With PBE0-D3(BJ), we obtain for the gas-phase reaction WCl5(NHtBu) → WCl5 + NHtBu a W-N bond length to the leaving ligand in the reactant of 1.925 Å, a cumulative Wiberg-Mayer bond order of the leaving ligand to the remaining fragment of 1.18, a relaxed force constant of the bond that breaks of 346 N/m, a QTAIM charge of the leaving ligand in the reactant of -0.19 e and an electronic dissociation energy to unrelaxed fragments of 342 kJ mol⁻¹.
With PBE0-D3(BJ), we obtain for the gas-phase reaction WO(NMe2)4 → WO(NMe2)3 + NMe2 a W-N bond length to the leaving ligand in the reactant of 2.017 Å, a cumulative Wiberg-Mayer bond order of the leaving ligand to the remaining fragment of 0.84, a relaxed force constant of the bond that breaks of 290 N/m, a QTAIM charge of the leaving ligand in the reactant of -0.45 e and an electronic dissociation energy to unrelaxed fragments of 334 kJ mol⁻¹.
With PBE0-D3(BJ), we obtain for the gas-phase reaction WCl5(NiPr2) → WCl5 + NiPr2 a W-N bond length to the leaving ligand in the reactant of 1.936 Å, a cumulative Wiberg-Mayer bond order of the leaving ligand to the remaining fragment of 1.16, a relaxed force constant of the bond that breaks of 360 N/m, a QTAIM charge of the leaving ligand in the reactant of -0.13 e and an electronic dissociation energy to unrelaxed fragments of 357 kJ mol⁻¹.
With PBE0-D3(BJ), we obtain for the gas-phase reaction WOF4(NHMe2) → WOF4 + HNMe2 a W-N bond length to the leaving ligand in the reactant of 2.424 Å, a cumulative Wiberg-Mayer bond order of the leaving ligand to the remaining fragment of 0.24, a relaxed force constant of the bond that breaks of 88 N/m, a QTAIM charge of the leaving ligand in the reactant of 0.13 e and an electronic dissociation energy to unrelaxed fragments of 142 kJ mol⁻¹.
With PBE0-D3(BJ), we obtain for the gas-phase reaction WO(NH2)4 → WO(NH2)3 + NH2 a W-N bond length to the leaving ligand in the reactant of 1.984 Å, a cumulative Wiberg-Mayer bond order of the leaving ligand to the remaining fragment of 0.86, a relaxed force constant of the bond that breaks of 323 N/m, a QTAIM charge of the leaving ligand in the reactant of -0.53 e and an electronic dissociation energy to unrelaxed fragments of 405 kJ mol⁻¹.
Calculations on the gas-phase reaction WCl5(NMe2) → WCl5 + NMe2 with PBE0-D3(BJ) yield a W-N bond length to the leaving ligand in the reactant of 1.934 Å, a cumulative Wiberg-Mayer bond order of the leaving ligand to the remaining fragment of 1.12, a relaxed force constant of the bond that breaks of 377 N/m, a QTAIM charge of the leaving ligand in the reactant of -0.16 e and an electronic dissociation energy to unrelaxed fragments of 325 kJ mol⁻¹.
Calculations on the gas-phase reaction WOCl4(NH3) → WOCl4 + NH3 with PBE0-D3(BJ) yield a W-N bond length to the leaving ligand in the reactant of 2.413 Å, a cumulative Wiberg-Mayer bond order of the leaving ligand to the remaining fragment of 0.27, a relaxed force constant of the bond that breaks of 84 N/m, a QTAIM charge of the leaving ligand in the reactant of 0.09 e and an electronic dissociation energy to unrelaxed fragments of 119 kJ mol⁻¹.
Calculations on the gas-phase reaction WCl5(NCMe) → WCl5 + MeCN (NCMe: acetonitrile) with PBE0-D3(BJ) yield a W-N bond length to the leaving ligand in the reactant of 2.176 Å, a cumulative Wiberg-Mayer bond order of the leaving ligand to the remaining fragment of 0.39, a relaxed force constant of the bond that breaks of 120 N/m, a QTAIM charge of the leaving ligand in the reactant of 0.07 e and an electronic dissociation energy to unrelaxed fragments of 133 kJ mol⁻¹.
With PBE0-D3(BJ), we obtain for the gas-phase reaction WF6(NMe3) → WF6 + NMe3 a W-N bond length to the leaving ligand in the reactant of 2.449 Å, a cumulative Wiberg-Mayer bond order of the leaving ligand to the remaining fragment of 0.37, a relaxed force constant of the bond that breaks of 71 N/m, a QTAIM charge of the leaving ligand in the reactant of 0.24 e and an electronic dissociation energy to unrelaxed fragments of 167 kJ mol⁻¹.
With PBE0-D3(BJ), we obtain for the gas-phase reaction WCl3(NH2)3 → WCl3(NH2)2 + NH2 a W-N bond length to the leaving ligand in the reactant of 1.935 Å, a cumulative Wiberg-Mayer bond order of the leaving ligand to the remaining fragment of 1.14, a relaxed force constant of the bond that breaks of 400 N/m, a QTAIM charge of the leaving ligand in the reactant of -0.34 e and an electronic dissociation energy to unrelaxed fragments of 364 kJ mol⁻¹.
Calculations on the gas-phase reaction WOCl4(NCMe) → WOCl4 + MeCN (NCMe: acetonitrile) with PBE0-D3(BJ) yield a W-N bond length to the leaving ligand in the reactant of 2.398 Å, a cumulative Wiberg-Mayer bond order of the leaving ligand to the remaining fragment of 0.23, a relaxed force constant of the bond that breaks of 60 N/m, a QTAIM charge of the leaving ligand in the reactant of 0.06 e and an electronic dissociation energy to unrelaxed fragments of 83 kJ mol⁻¹.
Calculations on the gas-phase reaction WF6(NCMe) → WF6 + MeCN (NCMe: acetonitrile) with PBE0-D3(BJ) (remark: a ligand is only loosely held) yield a W-N bond length to the leaving ligand in the reactant of 4.154 Å, a cumulative Wiberg-Mayer bond order of the leaving ligand to the remaining fragment of 0.00, a QTAIM charge of the leaving ligand in the reactant of 0.01 e and an electronic dissociation energy to unrelaxed fragments of 10 kJ mol⁻¹.